ZnRbP (P-6m2) | HSE06 | unit-cell edge length a 4.108 Å | c-axis lattice parameter 5.460 Å | mass per unit volume 3.784 g/cm³ | mean nearest-neighbour distance 2.787 Å | closest atom–atom distance 2.372 Å
NiNbZrP(010) surface (P2<sub>1</sub>/m), t<sub>film</sub> = 5.3 Å | r2SCAN | mean nearest-neighbour distance 2.392 Å | vertical distance between the film's topmost and bottommost nuclei 3.796 Å | closest atom–atom distance 2.234 Å
CsRbK2Cl4 (P2/m), neutral Cl vacancy (next to 1 Cs, 3 K and 2 Rb), 32-atom cell, from the pure elements | MACE-MPA-0+D3(BJ) (machine-learned potential) | defect formation energy 4.2 eV
NbTa<sub>2</sub>Sc<sub>3</sub>C<sub>6</sub>, (010)-oriented film, approximately 14 Å in thickness, {11-20}-oriented in the parent hexagonal frame, hafnium in place of the outermost scandium | PBEsol | mean density of states in a window of roughly ±0.2 eV centred on E<sub>F</sub> 0.301 states/eV per atom
antifluorite lithia(110) surface, t<sub>film</sub> = 14.6 Å | PBEsol | surface energy per unit area 1.0 J/m2
TiHfCN (P4mm), Zr substituting for Ti (next to 5 C and 1 N), 1 in 12 | OFR2 | mean density of states in a window of roughly ±0.4 eV centred on E<sub>F</sub> 0.289 states/eV per atom
AlAu<sub>2</sub>Mn (P4/mmm), Re<sub>Mn</sub> defect, 1 of 8 replaced | TM (remark: not the ground state; doubtful: it includes the strain energy of another functional's geometry) | substitution energy 1.8 eV
Rh<sub>2</sub>FeGe, (100)-oriented film, thickness ≈ 8 Å, indices referred to the ordered cell, Mn substituted for the outermost Fe | HSE12 | mean density of states in a window of roughly ±0.2 eV centred on E<sub>F</sub> 0.315 states/eV per atom | spin polarisation near the Fermi level 0.55 % | largest atomic spin magnetic moment 4.528 Bohr magnetons
CuAu<sub>2</sub>(001) surface (I4/mmm), t<sub>film</sub> = 21.9 Å | r2SCAN | mean nearest-neighbour distance 2.679 Å | vertical distance between the film's topmost and bottommost nuclei 20.86 Å | closest atom–atom distance 2.659 Å
ordered Mg<sub>0.5</sub>Zn<sub>0.5</sub>O(100) surface (P4/nmm), t<sub>film</sub> = 4.5 Å | HSE06 | ionization energy 5.1 eV
Sc3ZnAl2 (P4/mmm), (110) surface, 4.6 Å film | r2SCAN | mean density of states in a window of roughly ±0.2 eV centred on E<sub>F</sub> 0.894 states/eV per atom
ScNiNO (Pmmm), neutral O interstitial, 32-atom cell | r2SCAN | greatest distance moved by any host atom 0.629 Å
W<sub>6</sub>Ta<sub>5</sub>Ti(001) surface (Immm), t<sub>film</sub> = 13.6 Å | r2SCAN | workfunction 4.9 eV
CuF3, neutral Cu vacancy in a sheet, 32-atom cell, F-rich | SevenNet-0 (machine-learned potential) | defect formation energy 1.2 eV
Ti<sub>2</sub>ScN<sub>2</sub>(010) surface (Immm), t<sub>film</sub> = 8.2 Å | r2SCAN | mean nearest-neighbour distance 2.064 Å | vertical distance between the film's topmost and bottommost nuclei 6.340 Å | closest atom–atom distance 1.976 Å
TaCo2NiSi5 (P3m1) | PET-OMat-S (machine-learned potential) | bulk elastic modulus 159 GPa